DFT results

CsSr2Nb3O10 (space group P4/mmm)
functional: hybrid DFT (HSE06)
calculated minimum direct band gap: 3.35 eV
calculated energy gap including spin-orbit interaction: 2.89 eV

KZr2(PO4)3 (space group R-3c)
functional: DFT (r2SCAN)
calculated minimum direct band gap: 5.12 eV

Fr2TaAt6 (space group I4/mmm)
functional: hybrid DFT (HSE06)
calculated minimum direct band gap: 0.96 eV

monoclinic CsPrP$_4$O$_{12}$ (space group #4)
functional: hybrid DFT (HSE06)
remark: 4f levels left out
calculated minimum direct band gap: 7.18 eV

monoclinic Na$_2$LiTiF$_6$ (space group #14)
functional: hybrid DFT (HSE06)
calculated minimum direct band gap: 3.37 eV

K5TiCl8 (space group Cmmm)
functional: hybrid DFT (HSE06)
calculated minimum direct band gap: 2.91 eV

monoclinic FeZrBr$_7$ (space group #7)
functional: hybrid DFT (HSE06)
calculated minimum direct band gap: 2.75 eV

monoclinic Rb$_2$HfCl$_4$F$_2$ (space group #12)
functional: hybrid DFT (HSE06)
calculated minimum direct band gap: 5.71 eV
calculated energy gap including spin-orbit interaction: 5.68 eV
calculated smallest same-k valence-to-conduction gap with SOC: 5.71 eV

UTe4Cl6 (space group C2/m, monoclinic)
functional: hybrid DFT (HSE06)
calculated minimum direct band gap: 0.91 eV

zinc-blende BeSe
functional: hybrid DFT (HSE06)
calculated minimum direct band gap: 5.38 eV
calculated energy gap including spin-orbit interaction: 3.34 eV
calculated smallest same-k valence-to-conduction gap with SOC: 5.23 eV
observed: smallest direct gap = 5.5 eV (zincblende, direct gap at zone centre), band gap = 4.2 eV

monoclinic CaV$_3$O$_8$ (space group #12)
functional: hybrid DFT (HSE06)
calculated minimum direct band gap: 2.63 eV

C7H8AgN3O4 (space group P-1)
functional: hybrid DFT (HSE06)
calculated minimum direct band gap: 4.10 eV
calculated energy gap including spin-orbit interaction: 4.01 eV